First-principles data

- Ga₃FeLu₂ (space group P6₃/mmc): PBE largest spin moment on one atom 1.900 μB
- NbW (space group Pm-3m): AM05 density of states within about 0.4 eV of the Fermi level 0.677 states/eV per atom
- HfGe (space group F-43m), on the lattice of PbGe: PET-OMAD-S (machine-learned potential) (remark: without LO-TO splitting) top optical phonon 163 cm⁻¹
- TiZrSnBaO₆ (space group F4̄3m): PBEsol+U volume 13.4 Å³ per atom
- Li8SrCaB4O12 (space group P2/m), +4.5% shear strain between [001] and [010]: PBE calculated band gap 4.58 eV
- MoVSe₃Te (space group P3m1), at the lattice parameters of WMoSe₃Te: PBE (remark: doubtful) density of states within about 0.2 eV of the Fermi level 0.218 states/eV per atom, spin polarisation near the Fermi level -33.79 %
- IrMo₂ (space group Fm3̄m), at the lattice parameters of Mo₂Co: r2SCAN calculated band gap 0.00 eV
- CSiO₄ (space group F4̄3m): SevenNet-l3i5 (machine-learned potential) bulk modulus 200 GPa